Formula & Case & Theory & Remark & Result \\
\hline
a-HfO2 with an OH site density of 6.7 sites/nm² & reaction O-H* + HfCl4 → O-HfCl3* + HCl at a full inhibitor layer of butanethiol (bound by BuSH + OH* → C4H9S* + H2O; 3.3 per nm²), A = 1.19 nm² per cell & HSE06-D3(BJ)//r²SCAN+rVV10 & not checked against measurements; one patch of a glass that a learned potential made & reaction energy (from the separated reactants to the separated products) -0.85 eV \\
gaseous AlMe2(acac) & name: (acetylacetonato)dimethylaluminium & ωB97M-V//ωB97X-D3(BJ) & not checked against measurements & vertical ionization energy 8.69 eV; adiabatic ionization energy 8.05 eV; vertical electron affinity 0.23 eV; adiabatic electron affinity 0.65 eV; anion vertical detachment energy 0.96 eV \\
Al(CH3)Br2(ads) → Al(CH3)Br(ads) + Br(ads) on Al-terminated γ-TiAl(110) & - & rev-vdW-DF2 & this method puts whole depositions too far uphill & reaction energy (each species adsorbed separately) 0.09 eV \\
C40 HfSn2 & r²SCAN geometry & r2SCAN & - & product ρλ of resistivity and mean free path (constant mean free path, along a) 15.1 ×10⁻¹⁶ Ω m²; product ρλ of resistivity and mean free path (constant mean free path, along c) 19.1 ×10⁻¹⁶ Ω m²; product ρλ of resistivity and mean free path (constant mean free path, from the conductivity's mean over directions) 16.2 ×10⁻¹⁶ Ω m² \\
amorphous Si3N4 with 4.3 NH2 and 4.3 NH per nm² & reaction [C2H3O2]* + MoF6 → F* + [C2H3O2]MoF5 at a full inhibitor layer of acetic acid (bound by AcOH + NH2* → C2H3O2* + NH3; 4.3 per nm²), less one molecule per cell,, 1.16 nm² cell & rev-vdW-DF2//r²SCAN+rVV10 & not checked against measurements; its edge-sharing tetrahedra may be unusually reactive; one patch of a glass that a learned potential made; the by-product is still bonded; the slab has a lower form & reaction energy (from the separated reactants to an intermediate that still holds the by-product) 0.35 eV \\
(101) surface of α-cristobalite SiO2 with a single-silanol density of 4.9 nm⁻² & C atom (in CH3; bonded to 3 H, and to O of the surface) of reacted CH2 (turned into CH3 (with H from the slab, on O)), adsorbed at a surface density of 0.61 × 10¹⁴ per cm² & HSE06 ΔSCF on r²SCAN+rVV10 geometries & not checked against measurements; other products may be lower & core-level C 1s binding-energy shift (relative to C bonded to 4 H in gaseous CH4) 1.57 eV \\
S in place of one Ta atom 2.2 Å below the Ta(110) surface & - & rev-vdW-DF2 & this method missed its lab check on pure metals & substitution energy (S taken from gaseous H2S minus H2, Ta returned to solid Ta) -0.05 eV; segregation energy (from the like site 4.6 Å deep, negative if this site is favored) -0.05 eV \\
c-In2O3 & S atom occupying an O lattice site (SO), charge +1, spin 1/2, about C1 symmetry, nucleus: In with 6 O at 2.12 to 2.25 Å, 3.57 Å from the atom with the most spin & r²SCAN on HSE06 geometries & this charge is never the stable one & quadrupole coupling eQVzz/h of ¹¹⁵In 129 MHz; net spin on the atom (in its Voronoi cell) -0.004 electrons \\
atomic O coadsorbed with 2.9 preadsorbed PF3 per nm² on Ir(111) & in-plane cell area 1.03 nm² & rev-vdW-DF2 & - & shortest bond from adsorbate O to surface Ir 2.03 Å \\
otherwise H-covered Si(110) & band of the twist of SiH2 bonded to two Si (mixed with the rock of SiH3 bonded to Si; one mode per cell) at the reacting site before the step Si2H5* → SiH* + SiH4(g) (at two bonded surface atoms (Si-Si2H5 and Si-H)), 1.3 nm² cell & rev-vdW-DF2 & not checked against measurements & infrared intensity (per cell, field normal to the surface) 1.4 km/mol \\
otherwise adsorbate-free Ge(001)-(2×1) capped by one monolayer of Si & reaction H* + H* → H2(g) (recombinative desorption) at the two atoms of one dimer (Si-H and Si-H), A = 2.56 nm² per surface cell & HSE06-D3(BJ)//r²SCAN+rVV10 & r2SCAN+rVV10 missed its lab check on barriers & activation barrier 2.44 eV; reverse barrier (from the adsorbed products) 0.47 eV \\
bare, unpassivated (0001) surface of the α polymorph of Al2O3 & surface Al atom (bonded to 3 O, and to C of the adsorbate; 0.3 Å above the adsorbate-free surface's top heavy atom) beside intact adsorbed benzene, adsorbed at a surface density of 0.73 × 10¹⁴ per cm² & PBEsol ΔSCF on r²SCAN+rVV10 geometries & its calibration, in a metal, may not carry over & core-level Al 2p3/2 binding energy (from the vacuum level of the adsorbate-free surface, calibrated to one measured line) 78.45 eV \\
the aqueous cleavage of the Ge-O bond of Ge(OH)3-OGe(OH)3 (a cluster model of GeO2) by acid hydrolysis with H3O⁺ & 3 further explicit waters, etchant at 1 mol/L, associative path & ωB97M-V/SMD//B3LYP-D4 & this method missed its lab check; probably too high, as the hydronium must stay beside the bond & electronic energy of the third intermediate relative to the separated reactants (adduct) -33.1 kJ/mol; electronic energy of the fourth transition state relative to the separated reactants (Ge-O breaks) -26.3 kJ/mol; electronic energy of the product complex relative to the separated reactants -46.4 kJ/mol \\
bare Ru(0001) slab & H2O adsorbed on a full inhibitor layer of hexamethyldisilazane (bound by SiMe3(NHSiMe3) → Si2C6H18N* + ½ H2; 1.9 per nm²), A = 1.57 nm² per cell & RPBE//r²SCAN+rVV10 & r2SCAN+rVV10 missed its lab check on layers' densities and losses & molecular adsorption energy (negative if bound) -0.05 eV \\
H_i in a-Ga-Zn-O (Ga:Zn = 5:1) & Fermi level at the conduction band edge, relative to ½H2 & HSE06 (relaxed in HSE06) & a learned potential made the glass; not checked against measurements & standard deviation over sites of the formation energy (charge +1) 0.22 eV; standard deviation over sites of the formation energy (charge -1, counting only the hydride at -1) 0.31 eV \\
amorphous InGaZnO4 & O atom (bonded to 1 In and 2 Ga; 3.00 Å from the defect) at interstitial H (charge -1; as a hydroxyl; nearest metals Ga at 2.5 Å, Zn at 2.7 Å, In at 3.0 Å, In at 3.2 Å and Zn at 3.6 Å) & r2SCAN & such values missed their lab check; a learned potential made the glass; metals trap two of the electrons, and in HSE06 such forms are almost never as stable as charge +1; includes a lasting rearrangement of the glass & quadrupole coupling C_Q of ¹⁷O 5.52 MHz; field-gradient asymmetry η 0.33 \\
elementary step C2H2_ad → 2 CH_ad on Si-terminated Mo5Si3(110) & - & optB88-vdW//rev-vdW-DF2 & the same calculation in rev-vdW-DF2 missed its lab check & activation barrier from the adsorbed reactant 1.63 eV; energy of the transition state relative to the gas-phase reactant -1.02 eV \\
gaseous RuFCl3⁻ & anion of: trichlorofluororuthenium & ωB97M-V//ωB97X-D3(BJ) & - & ground-state spin multiplicity 4 \\
aqueous [Fe(NH2OH)2(H2O)4]³⁺ & octahedral, sextet, ligand bound by 2 O on N, protonated at amine N ×2; ligand, in any protonation state: hydroxylamine & B3LYP-D4/C-PCM with no outer waters & - & O-H bond length of the most positive H 0.973 Å; zero-point energy 492.4 kJ/mol; coordination number of Fe 6 \\
the gas-phase dissociation Ni(CO)2(NH3)⁺ → Ni(CO)2⁺ + NH3 & - & ωB97M-V//ωB97X-D3(BJ) & not checked against measurements; unsure, as CCSD(T) disagrees; the double hybrid and the other functionals disagree & dissociation energy at 0 K 1.78 eV \\
gallium zinc oxide (amorphous, 2 Ga per 1 Zn) & Zn atom (neighbours O at 1.96, 2.00, 2.06, 2.11 and 2.17 Å; nearest metal Ga at 2.75 Å; 3.37 Å from the defect) at an O vacancy (charge +2; the missing O was bonded to 3 Ga; nearest metals Ga at 2.4 Å, Ga at 2.5 Å, Ga at 2.6 Å, Ga at 2.8 Å and Zn at 3.0 Å) & LAK on r²SCAN geometries & such values missed their lab check; a learned potential made the glass; includes a lasting rearrangement of the glass & quadrupole coupling C_Q of ⁶⁷Zn 25.4 MHz; field-gradient asymmetry η 0.45 \\
bare Mo(110) & bis(ethylbenzene)molybdenum adsorbed on a full inhibitor layer of (dimethylamino)trimethylsilane (bound by SiMe3(NMe2) → SiC5H14N* + ½ H2; 2.0 per nm²), 1.54 nm² cell, gas at 10 Pa & transition-state theory on rev-vdW-DF2//r²SCAN+rVV10 & not checked against measurements; a structure isn't fully relaxed; with estimated vibrations & log10 of the equilibrium fractional coverage by the intact molecule, ignoring reactions (250 °C) -9.2 \\
an O vacancy with added SH near the interface of amorphous HfO2 on amorphous In2O3 & 0.6 Å into the amorphous In2O3 from interface 1 & HSE06 & one site in one model; the passivant doesn't stay bonded at the defect; not checked against measurements & binding energy (positive if bound) relative to a free SH radical (charge +1 before and after) 3.01 eV \\
gaseous hexafluorobutadiene (C4F6) & F atom (bonded to C; F-C 1.35 Å; one of 2 alike), isolated molecule & PBEsol ΔSCF on r²SCAN+rVV10 geometries & - & core-level F 1s binding energy (from the vacuum level, calibrated to one measured line) 693.70 eV; core-level F 1s binding-energy shift (relative to F bonded to H in gaseous HF) -0.61 eV \\